## Q³ α-cristobalite SiO2(101) surface (4.9 SiOH nm⁻²), band of the O-H stretch of hydrogen-bonded OH bonded to Si (the lower in wavenumber of 2 such; one mode per cell) at the reacting site after the step O-H* + RuCpEt(CO)2 → O-Ru(C5H5)(CO)2* + C2H6, A_cell = 1.6 nm²
r2SCAN+rVV10 results
remark: not checked against measurements; the product may have lower forms
infrared intensity (per cell, field normal to the surface): 23 km/mol